First-principles data

| formula | system | functional | a_iso(¹⁷O) [MHz] | ¹⁷O dipolar hyperfine coupling T (A∥ = a_iso + 2T) [MHz] | electric quadrupole interaction constant eQV_zz/h of O-17 [MHz] | net spin within the atom's Voronoi cell [electrons] |
|---|---|---|---|---|---|---|
| α-quartz SiO2 | pair made of B replacing Si and C replacing O (BSi–CO), charge -1, spin 1, about C1 symmetry, nucleus: O with 1 B at 1.47 Å and 1 Si at 1.58 Å, 2.48 Å from the atom with the most spin | DD-PBE0 on HSE06 geometries | -14.9 | -3.32 | -6.13 | 0.043 |